Computed values

crystal; symmetry; theory; remark; result
ordered Hg0.375Cd0.625S; R3m; PBEsol; -; "shear modulus (Hill average) 16.94 GPa; Young's modulus (Hill average) 46.52 GPa; elastic constant C11 89.97 GPa; elastic constant C12 49.78 GPa; elastic constant C13 43.77 GPa"
ordered HgS0.2Se0.2Te0.6; R3m; Stillinger-Weber (force field); -; "shear modulus (Hill average) 16.13 GPa; Young's modulus (Hill average) 43.50 GPa; elastic constant C11 71.18 GPa; elastic constant C12 37.53 GPa; elastic constant C13 34.61 GPa; elastic constant C33 74.74 GPa"
titanium molybdenum carbide Ti3MoC4; R-3m; SevenNet-0 (machine-learned potential); -; "shear modulus (Hill average) 122.9 GPa; Young's modulus (Hill average) 321.1 GPa; elastic constant C11 432.2 GPa; elastic constant C12 185.1 GPa; elastic constant C13 210.9 GPa; elastic constant C33 411.4 GPa"
SrAg2GaAl; Imm2; PET-OMAD-S (machine-learned potential); doubtful: it relaxed to a cell whose proportions differ from the given one's by over 8%; "shear modulus (Hill average) 17.29 GPa; Young's modulus (Hill average) 47.30 GPa; Poisson's ratio (Hill average) 0.368; longitudinal speed of sound in a polycrystal 3.641 km/s; transverse speed of sound in a polycrystal 1.664 km/s; elastic Debye temperature 201.5 K"
PS2SeTeTl; P1; PET-OMAD-S (machine-learned potential); -; "shear modulus (Hill average) 13.40 GPa; Young's modulus (Hill average) 32.61 GPa; Poisson's ratio (Hill average) 0.217; longitudinal speed of sound in a polycrystal 2.712 km/s; transverse speed of sound in a polycrystal 1.630 km/s; elastic Debye temperature 177.2 K"
Tl3VSe3S; R3m; PET-OMat-S (machine-learned potential); -; "shear modulus (Hill average) 6.76 GPa; Young's modulus (Hill average) 18.30 GPa; highest zone-centre vibration of the computed cell 459.1 cm⁻¹; energy of mixing from Tl3VS4 and Tl3VSe4 in the I-43m structure -2.600 meV/atom; Poisson's ratio (Hill average) 0.354; longitudinal speed of sound in a polycrystal 2.163 km/s"
rubidium potassium palladium chloride RbKPdCl4; Pmmm; AM05; -; "shear modulus (Hill average) 8.03 GPa; Young's modulus (Hill average) 20.10 GPa; highest zone-centre vibration of the computed cell 327.0 cm⁻¹; Poisson's ratio (Hill average) 0.251; longitudinal speed of sound in a polycrystal 2.930 km/s; transverse speed of sound in a polycrystal 1.689 km/s"
scandium silver selenide ScAgSe2; P3m1; PET-OMat-S (machine-learned potential); -; "shear modulus (Hill average) 17.26 GPa; Young's modulus (Hill average) 47.13 GPa; elastic constant C11 83.82 GPa; elastic constant C12 38.56 GPa; elastic constant C13 47.27 GPa; elastic constant C33 92.94 GPa"
BrFI2; C2/m; HSE06+D3(BJ); -; "shear modulus (Hill average) 4.56 GPa; Young's modulus (Hill average) 11.86 GPa; highest zone-centre vibration of the computed cell 430.7 cm⁻¹; energy of mixing from IBr and IF in the Cmcm structure -3.267 meV/atom; Poisson's ratio (Hill average) 0.300"
gallium niobate (GaNbO4); F-43m; SevenNet-0 (machine-learned potential); -; "shear modulus (Hill average) 15.21 GPa; Young's modulus (Hill average) 42.96 GPa; elastic constant C11 93.84 GPa; elastic constant C12 75.13 GPa; elastic constant C44 21.07 GPa; Poisson's ratio (Hill average) 0.412"
intermetallic LiCaZrAu; F-43m; PBEsol; -; "shear modulus (Hill average) 31.35 GPa; Young's modulus (Hill average) 81.67 GPa; elastic constant C11 106.1 GPa; elastic constant C12 50.34 GPa; elastic constant C44 33.89 GPa; Poisson's ratio (Hill average) 0.303"
intermetallic Sr8BaLaZn2; I4/mmm; MACE-MPA-0 (machine-learned potential); -; "shear modulus (Hill average) 9.63 GPa; Young's modulus (Hill average) 24.42 GPa; highest zone-centre vibration of the computed cell 108.3 cm⁻¹; energy of mixing from Sr4LaZn and Sr4BaZn in the P4/mmm structure 16.25 meV/atom; Poisson's ratio (Hill average) 0.268; longitudinal speed of sound in a polycrystal 2.964 km/s"
barium zinc oxide Ba3ZnO4; R-3c; rigid-ion Morse (force field); -; "shear modulus (Hill average) 30.22 GPa; Young's modulus (Hill average) 77.59 GPa; elastic constant C11 112.4 GPa; elastic constant C12 42.29 GPa; elastic constant C13 33.36 GPa; elastic constant C33 97.46 GPa"
CuInSiTe4; I-4; SevenNet-0 (machine-learned potential); -; "shear modulus (Hill average) 8.71 GPa; Young's modulus (Hill average) 23.45 GPa; elastic constant C11 31.15 GPa; elastic constant C12 20.31 GPa; elastic constant C13 22.98 GPa; elastic constant C33 36.47 GPa"
hafnium zirconium titanium sulfide HfZrTiS6; Cm; PET-OMAD-S+D3(BJ) (machine-learned potential); -; "shear modulus (Hill average) 34.01 GPa; Young's modulus (Hill average) 83.31 GPa; Poisson's ratio (Hill average) 0.225"
niobium selenide Nb2Se5; C2/c; MACE-MPA-0 (machine-learned potential); -; "shear modulus (Hill average) 17.53 GPa; Young's modulus (Hill average) 39.87 GPa; Poisson's ratio (Hill average) 0.138; longitudinal speed of sound in a polycrystal 2.791 km/s; transverse speed of sound in a polycrystal 1.810 km/s; elastic Debye temperature 200.2 K"
LaSSeTl; P-6m2; SevenNet-l3i5 (machine-learned potential); -; "shear modulus (Hill average) 15.00 GPa; Young's modulus (Hill average) 39.58 GPa; elastic constant C11 65.04 GPa; elastic constant C12 28.68 GPa; elastic constant C13 23.84 GPa; elastic constant C33 50.23 GPa"
ordered TiCuIn0.5Ga0.5; P-6m2; PET-OMAD-S (machine-learned potential); -; "shear modulus (Hill average) 56.59 GPa; Young's modulus (Hill average) 146.1 GPa; elastic constant C11 221.5 GPa; elastic constant C12 97.51 GPa; elastic constant C13 73.30 GPa; elastic constant C33 147.8 GPa"
MgCd7SSe7; P3m1; PET-OMAD-S+D3(BJ) (machine-learned potential); -; "shear modulus (Hill average) 12.60 GPa; Young's modulus (Hill average) 35.17 GPa; elastic constant C11 73.64 GPa; elastic constant C12 51.16 GPa; elastic constant C13 42.47 GPa; elastic constant C33 84.90 GPa"
intermetallic La2Lu4CuAg; I4mm; PET-OMat-S (machine-learned potential); -; "shear modulus (Hill average) 19.72 GPa; Young's modulus (Hill average) 51.74 GPa; highest zone-centre vibration of the computed cell 116.5 cm⁻¹; energy of mixing from LaLu2Cu and LaLu2Ag in the P4mm structure 8.560 meV/atom; Poisson's ratio (Hill average) 0.312; longitudinal speed of sound in a polycrystal 2.897 km/s"
BIn3N4; P-43m; GFN1-xTB (tight binding); -; "shear modulus (Hill average) 42.85 GPa; Young's modulus (Hill average) 113.5 GPa; elastic constant C11 155.5 GPa; elastic constant C12 84.05 GPa; elastic constant C44 48.41 GPa; Poisson's ratio (Hill average) 0.325"
N3Nb3SbTa; Cm; PET-OMAD-S (machine-learned potential); -; "shear modulus (Hill average) 85.10 GPa; Young's modulus (Hill average) 211.9 GPa; Poisson's ratio (Hill average) 0.245; longitudinal speed of sound in a polycrystal 5.236 km/s; transverse speed of sound in a polycrystal 3.042 km/s; elastic Debye temperature 416.2 K"
sodium lithium cadmium oxide NaLiCd3O4; Cm; PBEsol; -; "shear modulus (Hill average) 18.20 GPa; Young's modulus (Hill average) 50.20 GPa; Poisson's ratio (Hill average) 0.379; longitudinal speed of sound in a polycrystal 4.048 km/s; transverse speed of sound in a polycrystal 1.788 km/s"
intermetallic ScTaGa; P4/nmm; SevenNet-l3i5 (machine-learned potential); -; "shear modulus (Hill average) 14.08 GPa; Young's modulus (Hill average) 39.70 GPa; elastic constant C11 81.18 GPa; elastic constant C12 75.50 GPa; elastic constant C13 47.87 GPa; elastic constant C33 171.2 GPa"
C3Hf4N; Cmmm; MACE-MPA-0 (machine-learned potential); -; "shear modulus (Hill average) 206.9 GPa; Young's modulus (Hill average) 502.9 GPa; Poisson's ratio (Hill average) 0.215; longitudinal speed of sound in a polycrystal 6.638 km/s; transverse speed of sound in a polycrystal 3.999 km/s; elastic Debye temperature 571.0 K"
Cd2HgZnSe4; P-4m2; PET-OMAD-S (machine-learned potential); -; "shear modulus (Hill average) 17.14 GPa; Young's modulus (Hill average) 46.44 GPa; elastic constant C11 80.61 GPa; elastic constant C12 31.00 GPa; elastic constant C13 47.28 GPa; elastic constant C33 68.14 GPa"
Hg4Zn2S3Se3; P3m1; PBEsol; -; "shear modulus (Hill average) 17.59 GPa; Young's modulus (Hill average) 47.93 GPa; elastic constant C11 77.45 GPa; elastic constant C12 46.42 GPa; elastic constant C13 42.99 GPa; elastic constant C33 107.7 GPa"
ordered Ga0.5Al0.5Bi; I-42d; PBEsol; -; "shear modulus (Hill average) 21.24 GPa; Young's modulus (Hill average) 54.61 GPa; elastic constant C11 62.13 GPa; elastic constant C12 32.44 GPa; elastic constant C13 32.65 GPa; elastic constant C33 61.96 GPa"
Hg2SSe2Zn; Cmc21; PBEsol; -; "shear modulus (Hill average) 18.45 GPa; Young's modulus (Hill average) 50.10 GPa; Poisson's ratio (Hill average) 0.357; longitudinal speed of sound in a polycrystal 3.396 km/s; transverse speed of sound in a polycrystal 1.600 km/s; elastic Debye temperature 182.8 K"
intermetallic NiAgIn4; P4/mmm; PET-OMat-S (machine-learned potential); -; "shear modulus (Hill average) 25.52 GPa; Young's modulus (Hill average) 65.96 GPa; elastic constant C11 90.25 GPa; elastic constant C12 36.52 GPa; elastic constant C13 37.78 GPa; elastic constant C33 73.86 GPa"
MgTiZnGa; Pmmm; PET-OMat-S (machine-learned potential); -; "shear modulus (Hill average) 56.94 GPa; Young's modulus (Hill average) 139.2 GPa; Poisson's ratio (Hill average) 0.222; longitudinal speed of sound in a polycrystal 5.514 km/s; transverse speed of sound in a polycrystal 3.296 km/s; elastic Debye temperature 427.3 K"
O2SbY2; I4/mmm; MACE-MPA-0 (machine-learned potential); -; "shear modulus (Hill average) 30.70 GPa; Young's modulus (Hill average) 82.65 GPa; elastic constant C11 131.9 GPa; elastic constant C12 87.80 GPa; elastic constant C13 55.93 GPa; elastic constant C33 143.7 GPa"